First-principles data

compound, space group, functional, formation enthalpy [eV atom⁻¹]
MgTi2C, R3m, PET-OMat-S (machine-learned potential), -0.50
RbCuC2, P42/mmc, DFT (r2SCAN), 0.17